First-principles data

Calculations on an added Si atom (bonded to 4 O at 1.70 to 1.94 Å; 2.8 Å into the monoclinic HfO2(010) from the electrode's outer plane) at Si on Hf's site (2.8 Å into the monoclinic HfO2(010) from the electrode's outer plane) in a stack of m-HfO2(010) between W(110) electrodes with r2SCAN ΔSCF (remark: atoms' shifts narrowly missed their lab check; one small model of the interface; includes a wider rearrangement of the stack; atoms move off their sites; the oxide's binding energies are probably too high) yield a Si 2p XPS peak position in binding energy (EF = 0, calibrated to one measured peak) of 102.05 eV.
Calculations on a Si atom (bonded to 3 O at 1.63 to 1.65 Å and 1 Si at 2.41 Å; 1.5 Å from the defect's centre; 3.0 Å into the amorphous SiO2 from the electrode's outer plane) at an O vacancy (3.9 Å into the amorphous SiO2 from the electrode's outer plane) in a stack of TaN(001)/amorphous SiO2/TaN(001) with an excess of 4.0 O atoms nm⁻² with r2SCAN ΔSCF (remark: atoms' shifts narrowly missed their lab check; one small model of the interface; the oxide's binding energies are probably too high) yield a Si 2p XPS peak position in binding energy (EF = 0, calibrated to one measured peak) of 102.51 eV.